Calculated properties

Crystal  Space group  Theory  States at the Fermi level per eV per atom of its element (Ca 3d)  States at the Fermi level per eV per atom of its element (U 6d)  States at the Fermi level per eV per atom of its element (U 5f)  States at the Fermi level per eV per atom of its element (Pu 6d)  States at the Fermi level per eV per atom of its element (Pu 5f)  States at the Fermi level per eV per atom of its element (N 2p)
monoclinic Ca3U2PuN6  C2/m, No. 12  r2SCAN  0.14  0.16  1.13  0.19  0.98  0.017